DFT results

formula	space group	system	theory	remark	result
ZnSr2N2	#139	+2.25% biaxial strain in the (001) plane, other dimensions held	vdW-DF-C09	doubtful	hole effective mass mh* harmonically averaged over directions 0.784 mₑ
ordered Cd0.75Mg0.25S	#115	-	DFT (PBEsol)	-	hole effective mass mh* harmonically averaged over directions 0.384 mₑ; isotropic shear modulus μ (Hill approximation) 17.48 GPa; VRH-averaged elastic modulus E 47.83 GPa; c11 90.71 GPa; c12 38.34 GPa